Calculated properties

Within DFT (PBEsol), cubic palladium phosphide sulfide (PdPS) [P213] is found to have a Hill-averaged Poisson ratio of 0.343, a longitudinal acoustic velocity (polycrystalline average) of 5.738 km/s, a polycrystalline shear wave velocity of 2.807 km/s and a ΘD (elastic) of 371.3 K.